rhombohedral Zn5S2Se2Te (R3m, No. 160), under biaxial strain of +3% in the (10-10) plane, other dimensions fixed
functional: DFT-PBEsol
energy relative to the unstrained cell: 17.72 meV/atom
mean in-plane stress, positive in tension: 3.996 GPa

trigonal Ga2InP3 (P3m1, No. 156), (0001) in-plane biaxial strain of +0.8%
functional: DFT (r2SCAN)
energy relative to the unstrained cell: 1.513 meV/atom
mean in-plane stress, positive in tension: 1.400 GPa

half-Heusler FeTaSb, (111) in-plane biaxial strain of +0.8%
functional: MS1
energy relative to the unstrained cell: 2.114 meV/atom
mean in-plane stress, positive in tension: 2.535 GPa

rhombohedral ordered Si0.3Ge0.7 (R3m, No. 160), (0001) in-plane biaxial strain of +2%
functional: Tersoff (force field)
energy relative to the unstrained cell: 10.19 meV/atom
mean in-plane stress, positive in tension: 3.627 GPa

monoclinic Ca4H6BrCl (C2/m, No. 12), under biaxial strain of +1.5% in the (010) plane, other dimensions fixed
functional: SevenNet-0 (machine-learned potential)
energy relative to the unstrained cell: 1.861 meV/atom
mean in-plane stress, positive in tension: 1.297 GPa

chalcopyrite AgInS2 (I-42d), +2% uniaxial strain along [100], other dimensions held
functional: SevenNet-0 (machine-learned potential)
energy relative to the unstrained cell: 1.860 meV/atom
uniaxial stress, positive in tension: 1.156 GPa

rhombohedral NiPt (R-3m, No. 166), (11-20) in-plane biaxial strain of +0.5%
functional: MEAM (force field)
energy relative to the unstrained cell: 0.688 meV/atom
mean in-plane stress, positive in tension: 1.667 GPa

orthorhombic Al2Ru (Fddd, No. 70), -1.5% axial strain in the [010] direction
functional: LAK
energy relative to the unstrained cell: 3.197 meV/atom
uniaxial stress, positive in tension: -4.918 GPa

tetragonal In4RbI5 (I4/m, No. 87), under biaxial strain of +2.25% in the (001) plane, other dimensions fixed
functional: DFT (LDA)
energy relative to the unstrained cell: 6.225 meV/atom
mean in-plane stress, positive in tension: 1.072 GPa

wurtzite CdS (P63mc, No. 186), +1% axial strain in the [0001] direction
functional: Stillinger-Weber (force field)
energy relative to the unstrained cell: 0.852 meV/atom
uniaxial stress, positive in tension: 1.101 GPa

trigonal AlIn5P4Sb2 (P3m1, No. 156), +1.5% axial strain in the [1-100] direction
functional: DFT-PBEsol
energy relative to the unstrained cell: 1.404 meV/atom
uniaxial stress, positive in tension: 1.089 GPa

Mg2CdZnO4 (P-4m2), +1% uniaxial strain along [001]
functional: optPBE-vdW
energy relative to the unstrained cell: 0.184 meV/atom
uniaxial stress, positive in tension: 0.496 GPa

shcherbinaite (V2O5), under +2.25% shear between [010] and [100]
functional: DFT (r2SCAN)
energy relative to the unstrained cell: 0.936 meV/atom
shear stress: 1.048 GPa

rutile SnO2 (P42/mnm), +1.6% uniaxial strain along [110], other dimensions held
functional: DFT (r2SCAN)
energy relative to the unstrained cell: 3.880 meV/atom
uniaxial stress, positive in tension: 6.280 GPa

tetragonal Al2In2SbAs3 (P-4m2, No. 115), uniaxial [001] strain of +1.5%, laterally clamped
functional: MACE-MPA-0 (machine-learned potential)
energy relative to the unstrained cell: 1.589 meV/atom
uniaxial stress, positive in tension: 1.228 GPa

monoclinic NbLaBa2O6 (C2/m, No. 12), -1% axial strain in the [010] direction
functional: DFT-PBEsol
energy relative to the unstrained cell: 0.690 meV/atom
uniaxial stress, positive in tension: -1.408 GPa

In2GaN3 (P-3m1), +2% biaxial strain in the (0001) plane
functional: DFT-PBEsol
energy relative to the unstrained cell: 11.32 meV/atom
mean in-plane stress, positive in tension: 7.813 GPa

Ba2Bi2O2S3 (C2/m), -0.75% biaxial strain in the (100) plane
functional: optB88-vdW
energy relative to the unstrained cell: 0.690 meV/atom
mean in-plane stress, positive in tension: -0.577 GPa

In2Ga3As2Sb3 (R3m), -1% biaxial strain in the (10-10) plane
functional: r2SCAN0
energy relative to the unstrained cell: 2.399 meV/atom
mean in-plane stress, positive in tension: -1.364 GPa

hexagonal BN (P-6m2, No. 187), +1.5% axial strain in the [0001] direction
functional: rVV10
energy relative to the unstrained cell: 0.200 meV/atom
uniaxial stress, positive in tension: 0.504 GPa

hexagonal CoTiGe (P-62m, No. 189), uniaxial [11-20] strain of -3.6%, laterally clamped
functional: PET-OMat-S (machine-learned potential)
energy relative to the unstrained cell: 15.48 meV/atom
uniaxial stress, positive in tension: -10.36 GPa

tetragonal MnPt (P4/mmm, No. 123), +0.8% axial strain in the [001] direction
functional: hybrid DFT (HSE06)
energy relative to the unstrained cell: 0.328 meV/atom
uniaxial stress, positive in tension: 0.998 GPa

Sr2Ge (Fm-3m), -1.5% uniaxial strain along [111]
functional: DFT (LDA)
energy relative to the unstrained cell: 1.090 meV/atom
uniaxial stress, positive in tension: -0.572 GPa

SrBi2O4 (C2/m), +1% uniaxial strain along [001]
functional: r2SCAN+D3(BJ)
energy relative to the unstrained cell: 0.157 meV/atom
uniaxial stress, positive in tension: 0.263 GPa

monoclinic ZnCu2SiSSe3 (Cm, No. 8), (001) in-plane biaxial strain of -0.8%
functional: DFT-PBEsol
energy relative to the unstrained cell: 0.713 meV/atom
mean in-plane stress, positive in tension: -0.724 GPa

CsTlIn2I4 (P2/m), +0.5% uniaxial strain along [010]
functional: DFT (r2SCAN)
energy relative to the unstrained cell: 0.028 meV/atom
uniaxial stress, positive in tension: 0.038 GPa

cubic Co2TiGe (Fm-3m, No. 225), (110) in-plane biaxial strain of -1%
functional: PET-OMat-S (machine-learned potential)
energy relative to the unstrained cell: 2.608 meV/atom
mean in-plane stress, positive in tension: -3.439 GPa

zinc-blende ZnS (F-43m), +1% uniaxial strain along [001]
functional: Stillinger-Weber (force field)
energy relative to the unstrained cell: 0.323 meV/atom
uniaxial stress, positive in tension: 0.524 GPa

3C-AlN, under +2.4% shear between [001] and [110]
functional: DFT-PBEsol
energy relative to the unstrained cell: 3.372 meV/atom
shear stress: 4.293 GPa

GeSiC2 (P-4m2), +3% biaxial strain in the (001) plane, other dimensions held
functional: DFT-PBEsol
energy relative to the unstrained cell: 27.86 meV/atom
mean in-plane stress, positive in tension: 12.90 GPa

orthorhombic Mo3Nb2Ti (Cmm2, No. 35), (100) in-plane biaxial strain of +1.2%
functional: MACE-MPA-0 (machine-learned potential)
energy relative to the unstrained cell: 5.323 meV/atom
mean in-plane stress, positive in tension: 4.171 GPa

Zn6S3Se2Te (P3m1), -0.75% biaxial strain in the (0001) plane
functional: SevenNet-l3i5+D3(BJ) (machine-learned potential)
energy relative to the unstrained cell: 0.868 meV/atom
mean in-plane stress, positive in tension: -0.853 GPa